| Crystal | Symmetry | System | Method | Remark | Substitution energy [eV] |
|---|---|---|---|---|---|
| Ba₂HfZrO₆ | P4/mmm | N_O defect (next to 2 Hf), 1 of 18 replaced | AM05 | doubtful: it includes the strain energy of another functional's geometry | 5.26 |
| CaCdBiF | P4/nmm | Te_Bi defect, 1 of 8 replaced | PBEsol | - | -0.23 |
| CsMn₂P₂ | I4/mmm | K_Cs defect, 1 of 5 replaced | r2SCAN | doubtful: it includes the strain energy of another functional's geometry | 0.18 |
| Cu₂GaInO₄ | P3̄m1 | Zn_In defect, 1 of 4 replaced | MACE-MPA-0 (machine-learned potential) | - | 0.43 |